{"formula": "Ba3Zn2Sb4", "sg": "C2/m", "case": "121Sb nuclear gamma resonance (NGR) spectrum", "xc": "r2SCAN+rVV10", "average Mössbauer isomer shift (IS) referenced to InSb [mm/s]": 0.55}
{"formula": "InSb2Se", "sg": "P21/m", "case": "121Sb nuclear gamma resonance (NGR) spectrum", "xc": "r2SCAN+rVV10", "average Mössbauer isomer shift (IS) referenced to InSb [mm/s]": -2.49}
{"formula": "YRhSb2", "sg": "P4/nmm", "case": "121Sb nuclear gamma resonance (NGR) spectrum", "xc": "r²SCAN", "average Mössbauer isomer shift (IS) referenced to InSb [mm/s]": 0.02}
{"formula": "Mn5Sb4", "sg": "P-6m2", "case": "121Sb nuclear gamma resonance (NGR) spectrum", "xc": "r²SCAN", "average Mössbauer isomer shift (IS) referenced to InSb [mm/s]": 0.04}
{"formula": "CdSb2", "sg": "P43212", "case": "121Sb Mössbauer spectrum", "xc": "r2SCAN+rVV10", "average Mössbauer isomer shift (IS) referenced to InSb [mm/s]": -0.39}
{"formula": "CoV3Sb2(PO4)6", "sg": "P1", "case": "121Sb nuclear gamma resonance (NGR) spectrum", "xc": "r²SCAN", "average Mössbauer isomer shift (IS) referenced to InSb [mm/s]": -7.10}
{"formula": "ScRuSb", "sg": "P-62m", "case": "121Sb nuclear gamma resonance (NGR) spectrum", "xc": "r²SCAN", "average Mössbauer isomer shift (IS) referenced to InSb [mm/s]": 2.71}
{"formula": "Sr2Mg2Sb3", "sg": "C2/m", "case": "121Sb nuclear gamma resonance (NGR) spectrum", "xc": "r2SCAN+rVV10", "average Mössbauer isomer shift (IS) referenced to InSb [mm/s]": 1.20}
{"formula": "Ca11GaSb9", "sg": "Iba2", "case": "121Sb nuclear gamma resonance (NGR) spectrum", "xc": "r2SCAN+rVV10", "average Mössbauer isomer shift (IS) referenced to InSb [mm/s]": 0.94}
{"formula": "ZrAlSb2", "sg": "Amm2", "case": "121Sb nuclear gamma resonance (NGR) spectrum", "xc": "r²SCAN", "average Mössbauer isomer shift (IS) referenced to InSb [mm/s]": 0.29}
{"formula": "BaAgAuSb2", "sg": "P4/nmm", "case": "121Sb nuclear gamma resonance (NGR) spectrum", "xc": "r2SCAN+rVV10", "average Mössbauer isomer shift (IS) referenced to InSb [mm/s]": -0.53}
{"formula": "V4Rh5Sb5", "sg": "I-4", "case": "121Sb nuclear gamma resonance (NGR) spectrum", "xc": "r²SCAN", "average Mössbauer isomer shift (IS) referenced to InSb [mm/s]": 2.00}
{"formula": "U3CrSb5", "sg": "P63/mcm", "case": "121Sb nuclear gamma resonance (NGR) spectrum", "xc": "r²SCAN", "average Mössbauer isomer shift (IS) referenced to InSb [mm/s]": 0.56}
{"formula": "Ba8Sb5Te", "sg": "I-4", "case": "121Sb nuclear gamma resonance (NGR) spectrum", "xc": "r2SCAN+rVV10", "average Mössbauer isomer shift (IS) referenced to InSb [mm/s]": 0.93}
{"formula": "Sr2Pd3ZnSb4", "sg": "P-4m2", "case": "121Sb nuclear gamma resonance (NGR) spectrum", "xc": "r²SCAN", "average Mössbauer isomer shift (IS) referenced to InSb [mm/s]": 0.25}
{"formula": "Pt4SnSb3", "sg": "Pmm2", "case": "121Sb nuclear gamma resonance (NGR) spectrum", "xc": "r²SCAN", "average Mössbauer isomer shift (IS) referenced to InSb [mm/s]": -0.46}
{"formula": "CsKSb2O4", "sg": "C2", "case": "121Sb nuclear gamma resonance (NGR) spectrum", "xc": "r²SCAN", "average Mössbauer isomer shift (IS) referenced to InSb [mm/s]": -0.86}
{"formula": "Sr2RhPd4Sb3", "sg": "P-4m2", "case": "121Sb Mössbauer spectrum", "xc": "r²SCAN", "average Mössbauer isomer shift (IS) referenced to InSb [mm/s]": 1.25}
{"formula": "TbSb2", "sg": "Cmce", "case": "121Sb Mössbauer spectrum", "xc": "r2SCAN+rVV10", "average Mössbauer isomer shift (IS) referenced to InSb [mm/s]": -0.40}
{"formula": "CeFeSb2", "sg": "C2/m", "case": "121Sb nuclear gamma resonance (NGR) spectrum", "xc": "r²SCAN", "average Mössbauer isomer shift (IS) referenced to InSb [mm/s]": 0.38}
{"formula": "Ca2Rh4SnSb3", "sg": "P-4m2", "case": "121Sb nuclear gamma resonance (NGR) spectrum", "xc": "r²SCAN", "average Mössbauer isomer shift (IS) referenced to InSb [mm/s]": 1.92}
{"formula": "Zr2FeNiSb2", "sg": "R3m", "case": "121Sb Mössbauer spectrum", "xc": "r²SCAN", "average Mössbauer isomer shift (IS) referenced to InSb [mm/s]": 2.75}
{"formula": "CaMg5Sb4", "sg": "P-3m1", "case": "121Sb nuclear gamma resonance (NGR) spectrum", "xc": "r2SCAN+rVV10", "average Mössbauer isomer shift (IS) referenced to InSb [mm/s]": 1.45}
{"formula": "La2MnPd3Sb4", "sg": "P-4m2", "case": "121Sb nuclear gamma resonance (NGR) spectrum", "xc": "r²SCAN", "average Mössbauer isomer shift (IS) referenced to InSb [mm/s]": 0.74}
{"formula": "Sr2Pd12Sb7", "sg": "P-3", "case": "121Sb nuclear gamma resonance (NGR) spectrum", "xc": "r²SCAN", "average Mössbauer isomer shift (IS) referenced to InSb [mm/s]": 1.22}
{"formula": "FrKSb3", "sg": "Fmmm", "case": "121Sb nuclear gamma resonance (NGR) spectrum", "xc": "r2SCAN+rVV10", "average Mössbauer isomer shift (IS) referenced to InSb [mm/s]": -1.12}
{"formula": "Ti2RhIrSb2", "sg": "Pm", "case": "121Sb nuclear gamma resonance (NGR) spectrum", "xc": "r²SCAN", "average Mössbauer isomer shift (IS) referenced to InSb [mm/s]": 2.76}
{"formula": "Y5HfSb6", "sg": "C2/m", "case": "121Sb nuclear gamma resonance (NGR) spectrum", "xc": "r2SCAN+rVV10", "average Mössbauer isomer shift (IS) referenced to InSb [mm/s]": 1.56}
{"formula": "Ca3Sb2", "sg": "Pnma", "case": "121Sb Mössbauer spectrum", "xc": "r2SCAN+rVV10", "average Mössbauer isomer shift (IS) referenced to InSb [mm/s]": 1.48}
{"formula": "Ba2Sb4SiS10", "sg": "P42/mbc", "case": "121Sb nuclear gamma resonance (NGR) spectrum", "xc": "r2SCAN+rVV10", "average Mössbauer isomer shift (IS) referenced to InSb [mm/s]": -5.31}
{"formula": "Sb3O2F5", "sg": "P2/c", "case": "121Sb nuclear gamma resonance (NGR) spectrum", "xc": "r2SCAN+rVV10", "average Mössbauer isomer shift (IS) referenced to InSb [mm/s]": -5.69}
{"formula": "Sr3GdSb3", "sg": "Cc", "case": "121Sb nuclear gamma resonance (NGR) spectrum", "xc": "r2SCAN+rVV10", "average Mössbauer isomer shift (IS) referenced to InSb [mm/s]": 1.40}